Computed values

| Formula | Space group | Case | Method | Remark | Result | lab value |
|---|---|---|---|---|---|---|
| cubic Hf3VC4 | Pm-3m | - | DFT (PBEsol) | - | formation energy -0.77 eV/atom | - |
| rhombohedral TaWMoN3 | R3 | - | MS-PBEl | doubtful: it includes the strain energy of another functional's geometry | formation energy -0.37 eV/atom | - |
| zinc-blende HgSe | F-43m | -3% biaxial strain in the (111) plane | WC | - | energy relative to the unstrained cell 13.42 meV/atom; mean in-plane stress, positive in tension -2.415 GPa | - |
| orthorhombic CdPb2S3 | Immm | +0.8% equibiaxial strain in (001) | DD-RSH-CAM | - | theoretical smallest direct gap 1.734 eV | - |
| YFe2GeSi | I4mm | +0.75% biaxial strain in the (001) plane | r2SCAN+SOC | doubtful: the cells may be in different spin or electronic states, so their differences needn't come from the stated change | largest spin moment on one atom 0.830 μB; largest orbital moment on one atom, in size 0.015 μB | - |
| La6As3PSe2 | C2 | - | optB88-vdW | - | density of states within about 0.4 eV of the Fermi level 0.377 states/eV per atom | - |
| cubic ZrIr7 | Fm-3m | - | MACE-MPA-0 (machine-learned potential) | - | lowest optical phonon at the zone centre (negative if imaginary) 72.70 cm⁻¹ | - |
| RbAlIn2I6 | R3 | - | DFT (PBEsol) | - | lowest optical phonon at the zone centre (negative if imaginary) 22.00 cm⁻¹; mean electronic relative permittivity 4.954; long-wavelength refractive index (mean over directions) 2.226 | - |
| tetragonal ScSnTe | P4/nmm | P = 2 GPa | DFT (PBEsol) | - | volume 23.5 Å³/atom | - |
| rock-salt indium monophosphide | Fm-3m | +0.5% equibiaxial strain in (110) | DFT (PBEsol) | - | lowest optical phonon at the zone centre (negative if imaginary) 162.0 cm⁻¹ | - |
| tetragonal AlHfZn | I4mm | - | PET-OMat-S (machine-learned potential) | - | formation energy -0.22 eV/atom | - |
| orthorhombic Mo2WSi6 | C222 | - | hybrid DFT (HSE06) | - | formation energy -0.45 eV/atom | - |
| tetragonal barium aluminum sulfide | I422 | - | DFT (PBEsol) | - | static dielectric constant 8.7 | - |
| rock-salt TlCl | Fm-3m | - | WC | - | electron effective mass 0.32 m_e | TlCl (Pm-3m): electron mass 0.56 m_e (polaron mass, cyclotron resonance) |
| HgMg4Se4Te | Imm2 | - | LAK | - | theoretical smallest direct gap 1.934 eV | - |
| MgCu2Se2 | R-3m | - | PET-OMAD-S (machine-learned potential) | - | bulk modulus 72 GPa | - |